Computed values

Calculations on Y2AgIn [P4/mmm] with r²SCAN yield an electrons per atom (filled shells, In 5p) of 2.4 and a band centre from the Fermi level (filled shells, In 5p) of -2.02 eV.
Calculations on Tl2AgUBr8 [P2/m] with r²SCAN+U yield an electrons per atom (filled shells, Tl 6s) of 2.0, a band centre from the valence band top (filled shells, Tl 6s) of -3.77 eV, an electrons per atom (filled shells, Tl 6p) of 0.7, an electrons per atom (filled shells, Ag 4d) of 9.9, a band centre from the valence band top (filled shells, Ag 4d) of -2.00 eV and an electrons per atom (filled shells, U 6d) of 2.5.
Calculations on Nb3Te4Se2 [P3m1] with r²SCAN+rVV10 yield an electrons per atom (filled shells, Nb 4d) of 4.2, a band centre from the Fermi level (filled shells, Nb 4d) of -2.47 eV, an electrons per atom (filled shells, Te 5s) of 1.8, a band centre from the Fermi level (filled shells, Te 5s) of -11.04 eV, an electrons per atom (filled shells, Te 5p) of 4.1 and a band centre from the Fermi level (filled shells, Te 5p) of -2.67 eV.
Calculations on SrScPd2Al [I-4m2] with r²SCAN yield an electrons per atom (filled shells, Sc 3d) of 1.8, a band centre from the Fermi level (filled shells, Sc 3d) of -2.36 eV, an electrons per atom (filled shells, Pd 4d) of 9.4, a band centre from the Fermi level (filled shells, Pd 4d) of -3.61 eV, an electrons per atom (filled shells, Al 3p) of 2.4 and a band centre from the Fermi level (filled shells, Al 3p) of -2.62 eV.
With r²SCAN+rVV10, we obtain for BNH3F3 [Pbca] an electrons per atom (filled shells, B 2p) of 0.9, a band centre from the valence band top (filled shells, B 2p) of -3.93 eV, an electrons per atom (filled shells, N 2p) of 4.2, a band centre from the valence band top (filled shells, N 2p) of -3.83 eV, an electrons per atom (filled shells, H 1s) of 0.4 and a band centre from the valence band top (filled shells, H 1s) of -4.39 eV.
Calculations on Cs3Ag2CaCl9 [P-3m1] with r²SCAN+rVV10 yield an electrons per atom (filled shells, Cs 5p) of 6.0, a band centre from the Fermi level (filled shells, Cs 5p) of -6.74 eV, an electrons per atom (filled shells, Ag 4d) of 9.5, a band centre from the Fermi level (filled shells, Ag 4d) of -3.50 eV, an electrons per atom (filled shells, Cl 3p) of 5.6 and a band centre from the Fermi level (filled shells, Cl 3p) of -2.17 eV.
With r²SCAN+rVV10, we obtain for Tl2Ge2S5 [C2/c] an electrons per atom (filled shells, S 3p) of 4.5 and a band centre from the valence band top (filled shells, S 3p) of -2.47 eV.
With r²SCAN+rVV10, we obtain for K4Au2IBr [P2/m] an electrons per atom (filled shells, K 3p) of 6.0, a band centre from the valence band top (filled shells, K 3p) of -12.64 eV, an electrons per atom (filled shells, Au 5d) of 9.9, a band centre from the valence band top (filled shells, Au 5d) of -1.21 eV, an electrons per atom (filled shells, I 5p) of 5.7 and a band centre from the valence band top (filled shells, I 5p) of -1.19 eV.
Calculations on Rb2KGaAs2 [Ibam] with r²SCAN+rVV10 yield an electrons per atom (filled shells, Rb 4p) of 6.0, a band centre from the valence band top (filled shells, Rb 4p) of -12.11 eV, an electrons per atom (filled shells, K 3p) of 6.0, a band centre from the valence band top (filled shells, K 3p) of -14.73 eV, an electrons per atom (filled shells, Ga 4s) of 1.1 and a band centre from the valence band top (filled shells, Ga 4s) of -6.09 eV.
With r²SCAN, we obtain for HfRhPtCu [Pmmm] an electrons per atom (filled shells, Cu 3d) of 9.7 and a band centre from the Fermi level (filled shells, Cu 3d) of -3.52 eV.
Calculations on HfNiSb [F-43m] with r²SCAN yield an electrons per atom (filled shells, Hf 5d) of 3.2, a band centre from the Fermi level (filled shells, Hf 5d) of -3.66 eV, an electrons per atom (filled shells, Ni 3d) of 8.9, a band centre from the Fermi level (filled shells, Ni 3d) of -3.39 eV, an electrons per atom (filled shells, Sb 5s) of 1.5 and a band centre from the Fermi level (filled shells, Sb 5s) of -11.59 eV.
Calculations on MoPt3 [P4/mmm] with r²SCAN yield an electrons per atom (filled shells, Mo 4d) of 5.1, a band centre from the Fermi level (filled shells, Mo 4d) of -3.17 eV, an electrons per atom (filled shells, Pt 5d) of 8.9 and a band centre from the Fermi level (filled shells, Pt 5d) of -3.68 eV.
With r²SCAN, we obtain for ZrPt2In7 [I4/mmm] an electrons per atom (filled shells, Zr 4d) of 3.3, a band centre from the Fermi level (filled shells, Zr 4d) of -2.26 eV, an electrons per atom (filled shells, Pt 5d) of 9.0, a band centre from the Fermi level (filled shells, Pt 5d) of -3.81 eV, an electrons per atom (filled shells, In 5s) of 1.1 and a band centre from the Fermi level (filled shells, In 5s) of -6.23 eV.
With r²SCAN, we obtain for AuZn5 [Cm] an electrons per atom (filled shells, Au 5d) of 9.8, a band centre from the Fermi level (filled shells, Au 5d) of -5.47 eV, an electrons per atom (filled shells, Zn 3d) of 10 and a band centre from the Fermi level (filled shells, Zn 3d) of -8.02 eV.
With r²SCAN, we obtain for La4GeN2 [Cmcm] an electrons per atom (filled shells, La 5d) of 1.8, a band centre from the Fermi level (filled shells, La 5d) of -2.03 eV, an electrons per atom (filled shells, La 4f) of 0.2, a band centre from the Fermi level (filled shells, La 4f) of -2.00 eV, an electrons per atom (filled shells, Ge 4s) of 1.3 and a band centre from the Fermi level (filled shells, Ge 4s) of -7.75 eV.
With r²SCAN+U, we obtain for Li6Co2O7 [P-1] an electrons per atom (filled shells, Co 3d) of 6.9, a band centre from the valence band top (filled shells, Co 3d) of -3.49 eV, an electrons per atom (filled shells, O 2p) of 5.1 and a band centre from the valence band top (filled shells, O 2p) of -2.45 eV.
Calculations on HgFe2Br8 [C2/m] with r²SCAN+U+rVV10 yield an electrons per atom (filled shells, Hg 5d) of 10, a band centre from the valence band top (filled shells, Hg 5d) of -5.65 eV, an electrons per atom (filled shells, Fe 3d) of 5.9, a band centre from the valence band top (filled shells, Fe 3d) of -5.49 eV, an electrons per atom (filled shells, Br 4p) of 5.5 and a band centre from the valence band top (filled shells, Br 4p) of -1.55 eV.
With r²SCAN, we obtain for Zr3Pt2CuAl3 [P-62m] an electrons per atom (filled shells, Al 3p) of 2.5 and a band centre from the Fermi level (filled shells, Al 3p) of -3.28 eV.
With r²SCAN+rVV10, we obtain for RbLa2Cl6 [C2/c] an electrons per atom (filled shells, Rb 4p) of 6.0, a band centre from the Fermi level (filled shells, Rb 4p) of -13.28 eV, an electrons per atom (filled shells, La 5d) of 1.5, a band centre from the Fermi level (filled shells, La 5d) of -5.12 eV, an electrons per atom (filled shells, La 4f) of 0.2 and a band centre from the Fermi level (filled shells, La 4f) of -3.86 eV.
Calculations on La3Rh2Ge3 [Cmcm] with r²SCAN yield an electrons per atom (filled shells, La 5d) of 2.1, a band centre from the Fermi level (filled shells, La 5d) of -2.23 eV, an electrons per atom (filled shells, La 4f) of 0.2, a band centre from the Fermi level (filled shells, La 4f) of -1.60 eV, an electrons per atom (filled shells, Rh 4d) of 8.3 and a band centre from the Fermi level (filled shells, Rh 4d) of -2.54 eV.
With r²SCAN+U, we obtain for ordered MnHf0.5Ti0.5O3 [R3] an electrons per atom (filled shells, O 2p) of 5.0 and a band centre from the valence band top (filled shells, O 2p) of -3.52 eV.
With r²SCAN, we obtain for Mg2Ir2B [Immm] an electrons per atom (filled shells, Ir 5d) of 8.3, a band centre from the Fermi level (filled shells, Ir 5d) of -3.33 eV, an electrons per atom (filled shells, B 2p) of 2.7 and a band centre from the Fermi level (filled shells, B 2p) of -5.09 eV.
With r²SCAN, we obtain for AgAlO2 [Pna21] an electrons per atom (filled shells, Ag 4d) of 9.9, a band centre from the valence band top (filled shells, Ag 4d) of -1.65 eV, an electrons per atom (filled shells, Al 3p) of 0.8, a band centre from the valence band top (filled shells, Al 3p) of -4.18 eV, an electrons per atom (filled shells, O 2p) of 5.2 and a band centre from the valence band top (filled shells, O 2p) of -3.23 eV.
Calculations on Hf4ZnGa10Al [P4mm] with r²SCAN yield an electrons per atom (filled shells, Ga 4p) of 2.1, a band centre from the Fermi level (filled shells, Ga 4p) of -4.05 eV, an electrons per atom (filled shells, Al 3p) of 1.9 and a band centre from the Fermi level (filled shells, Al 3p) of -4.42 eV.